Calculated properties

According to r2SCAN ΔSCF, a Ga atom (neighbours O at 1.82, 1.86, 1.88 and 1.90 Å; nearest metal Zn at 3.09 Å) in amorphous InGaZnO4 quenched at 270 K/ps (defect-free, melt-quenched sample 8) (remark: not checked against measurements; a learned potential made the glass) has a core-level Ga 2p binding-energy shift (relative to its element's mean in the defect-free film) of 0.07 eV.